TiTa2Ge2 [P4/mbm], +4.5% shear strain between [001] and [100] / r2SCAN meta-GGA / density of electronic states g(E) within roughly 0.2 eV on either side of the Fermi level 0.302 states/eV per atom / strain-induced change in total energy 13.50 meV atom⁻¹ / shear component of the stress tensor 5.910 GPa
Cr3Mo3Ge2 [R32] / r2SCAN meta-GGA / density of electronic states g(E) within roughly 0.2 eV on either side of the Fermi level 0.643 states/eV per atom
niobium molybdenum lead germanide (Nb3Mo3PbGe) [R3], +1% [0001] uniaxial strain / OFR2 / density of electronic states g(E) within roughly 0.2 eV on either side of the Fermi level 0.448 states/eV per atom
LiNi5 [P-62m] / PBEsol+SOC / density of electronic states g(E) within roughly 0.2 eV on either side of the Fermi level 1.468 states/eV per atom / largest single-site spin moment (m_max) 0.566 μ_B / magnitude of the largest atomic orbital magnetic moment 0.053 μ_B
Cr-Rh-Sn compound CrRh2Sn [Fm-3m] / HLE17 / density of electronic states g(E) within roughly 0.2 eV on either side of the Fermi level 0.513 states/eV per atom / Fermi velocity averaged over the Fermi surface 3.083 10⁵ m/s / spin polarization near EF 63.04 % / largest single-site spin moment (m_max) 3.931 μ_B
Ti-Fe-Pd compound Ti3Fe2Pd [P4/mmm], ε_biax = +3% in the (001) plane / vdW-DF / density of electronic states g(E) within roughly 0.2 eV on either side of the Fermi level 0.907 states/eV per atom
PtAl3 [P63/mmc] / HSE03 (remark: doubtful) / density of electronic states g(E) within roughly 0.2 eV on either side of the Fermi level 0.327 states/eV per atom
sodium ruthenium sulfide (NaRuS2) [P-3m1] / HSE06 hybrid DFT (remark: doubtful: a missing or small moment may come from starting with too little spin, or none) / density of electronic states g(E) within roughly 0.2 eV on either side of the Fermi level 0.672 states/eV per atom / Fermi velocity averaged over the Fermi surface 2.468 10⁵ m/s
NbNiSi [Imma] / BEEF-vdW / density of electronic states g(E) within roughly 0.2 eV on either side of the Fermi level 0.704 states/eV per atom / energy difference ΔE with respect to the Pnma phase 74.98 meV atom⁻¹
SnTe2 [P63mc], -3% biaxial strain in the (0001) plane, other dimensions held / rev-vdW-DF2 (remark: doubtful) / density of electronic states g(E) within roughly 0.2 eV on either side of the Fermi level 0.549 states/eV per atom
hafnium sesquioxide (Hf2O3) [C2/m] / HSE12 / density of electronic states g(E) within roughly 0.2 eV on either side of the Fermi level 0.223 states/eV per atom
Zr-Ta-Nb-Co compound Zr2Ta2NbCo [C2/m] / BLYP (remark: doubtful: the average over energy may be far from the value at the Fermi level itself, and can even change the other way) / density of electronic states g(E) within roughly 0.2 eV on either side of the Fermi level 0.839 states/eV per atom